Calculated properties

r2SCAN+rVV10 gives K2NaSnAs2 [Ibam, #72] a 450 nm reflectance of 30 %, a 550 nm reflectance of 25 %, a 633 nm reflectance of 37 % and a 650 nm reflectance of 37 %. r²SCAN gives CsHS2O6F2 [C2/c, #15] an electron m* (∥ b) of 0.56 mₑ, an effective mass of electrons along the crystallographic c axis of 0.58 mₑ and a m_e* (⊥ bc) of 0.60 mₑ. r2SCAN+rVV10 predicts that Tl2NdBiS4 [P2/m, #10] has an effective mass of electrons of 0.26 mₑ. HSE predicts that BiMnO2Cl [P2_1/m, #11] has a calculated E_g^dir of 3.87 eV and a calculated E_g^SOC of 3.61 eV. r²SCAN predicts that beta-cadmium oxalate has a shear modulus of elasticity of 27.2 GPa, a Young's modulus (Y) of 69.7 GPa, a Poisson's ratio ν of 0.28, a ρ of 4.03 g/cc, a hydrostatic bulk modulus of 41.5 GPa and an A^U of 4.5. r²SCAN predicts that Sr2Pd3InSn4 [P-4m2, #115] has an unscreened intraband plasma energy of 4.71 eV, a smallest principal value of unscreened ħω_p of 3.69 eV, a lowest-energy plasmon of 11.96 eV, a Q_LSP (−ε′/ε″) at 633 nm of 0.35, a solar absorptance at zero transmittance of 40 % and a T_lum (film thickness 10 nm) of 37 %. r²SCAN predicts that Ca2Rh4GaAs3 [P-4m2, #115] has an imaginary part of the interband dielectric function at 3 eV of 8.0 and an imaginary part of the interband dielectric function at 5 eV of 5.6. HSE gives Na2CdSiS4 [I-4, #82] a calculated E_g^dir of 4.07 eV and a calculated E_g^SOC of 3.80 eV.